HISS + transition-state theory with r2SCAN prefactors predicts that H interstitial in 3:1:1 (In:Ga:Zn) amorphous In-Ga-Zn oxide (averaged over sites) (remark: a learned potential made the glass; not checked against measurements) has a log10 of the lowest-barrier hop's rate per second (charge +1, the proton moves to another O, at 100 °C) of 4.9, a log10 of the lowest-barrier hop's rate per second (charge +1, the proton moves to another O, at 250 °C) of 7.2 and a log10 of the lowest-barrier hop's rate per second (charge +1, the proton moves to another O, at 400 °C) of 8.5. HISS + transition-state theory with r2SCAN prefactors gives an interstitial H2 molecule in a-GaZnO with Ga:Zn = 2:1 (averaged over sites lining the voids) (remark: a learned potential made the glass; not checked against measurements) a log10 of the lowest-barrier hop's rate per second (charge 0, from H2 to one H on metal and a hydroxyl, at 100 °C) of 0.1, a log10 of the lowest-barrier hop's rate per second (charge 0, from H2 to one H on metal and a hydroxyl, at 250 °C) of 3.4 and a log10 of the lowest-barrier hop's rate per second (charge 0, from H2 to one H on metal and a hydroxyl, at 400 °C) of 5.2. HISS + transition-state theory with r2SCAN prefactors gives an interstitial H2 molecule in amorphous In-Ga-Zn oxide (In:Ga:Zn = 1:3:2) (mean over sites beside voids) (remark: a learned potential made the glass; not checked against measurements) a log10 of the lowest-barrier hop's rate per second (charge 0, H2 moves to another place, at 100 °C) of -0.7, a log10 of the lowest-barrier hop's rate per second (charge 0, H2 moves to another place, at 250 °C) of 3.0 and a log10 of the lowest-barrier hop's rate per second (charge 0, H2 moves to another place, at 400 °C) of 5.1. DD-PBE0 + transition-state theory with r2SCAN prefactors gives interstitial H in amorphous In-Ga-Zn oxide (In:Ga:Zn = 2:3:1) (mean over sites) (remark: a learned potential made the glass; not checked against measurements; only 13 of 32 sites gave a value; in r2SCAN it would probably ionise first at some sites; a larger cell would probably lower r2SCAN's barrier at some sites) a log10 of the lowest-barrier hop's rate per second (charge -1, from H on metal to a hydroxyl, at 100 °C) of -1.6, a log10 of the lowest-barrier hop's rate per second (charge -1, from H on metal to a hydroxyl, at 250 °C) of 2.7 and a log10 of the lowest-barrier hop's rate per second (charge -1, from H on metal to a hydroxyl, at 400 °C) of 5.1. HSE06 + transition-state theory with r2SCAN prefactors gives H interstitial in 2:2:1 (In:Ga:Zn) amorphous In-Ga-Zn oxide (averaged over sites) (remark: a learned potential made the glass; not checked against measurements; only 11 of 32 sites gave a value; in r2SCAN it would probably ionise first at some sites; a larger cell would probably lower r2SCAN's barrier at most sites) a log10 of the lowest-barrier hop's rate per second (charge -1, from H on metal to a hydroxyl, at 100 °C) of -1.7, a log10 of the lowest-barrier hop's rate per second (charge -1, from H on metal to a hydroxyl, at 250 °C) of 2.6 and a log10 of the lowest-barrier hop's rate per second (charge -1, from H on metal to a hydroxyl, at 400 °C) of 5.0. HSE06 (relaxed in HSE06) + transition-state theory with r2SCAN prefactors predicts that H interstitial in 4:1:1 (In:Ga:Zn) amorphous In-Ga-Zn oxide (averaged over sites) (remark: a learned potential made the glass; not checked against measurements; in r2SCAN it would probably ionise first at some sites) has a log10 of the lowest-barrier hop's rate per second (charge -1, H moves among the metals, at 100 °C) of 1.5, a log10 of the lowest-barrier hop's rate per second (charge -1, H moves among the metals, at 250 °C) of 4.8 and a log10 of the lowest-barrier hop's rate per second (charge -1, H moves among the metals, at 400 °C) of 6.7. r2SCAN + transition-state theory predicts that an interstitial H2 molecule in a-InGaZnO of composition In:Ga:Zn = 2:1:1 (averaged over sites lining the voids) (remark: a learned potential made the glass; not checked against measurements) has a log10 of the lowest-barrier hop's rate per second (charge 0, H2 moves to another place, at 100 °C) of -0.5, a log10 of the lowest-barrier hop's rate per second (charge 0, H2 moves to another place, at 250 °C) of 3.2 and a log10 of the lowest-barrier hop's rate per second (charge 0, H2 moves to another place, at 400 °C) of 5.3. HSE06 + transition-state theory with r2SCAN prefactors predicts that an interstitial H2 molecule in a-InGaZnO of composition In:Ga:Zn = 1:3:6 (averaged over sites lining the voids) (remark: a learned potential made the glass; not checked against measurements) has a log10 of the lowest-barrier hop's rate per second (charge 0, H2 moves to another place, at 100 °C) of -1.2, a log10 of the lowest-barrier hop's rate per second (charge 0, H2 moves to another place, at 250 °C) of 2.6 and a log10 of the lowest-barrier hop's rate per second (charge 0, H2 moves to another place, at 400 °C) of 4.7.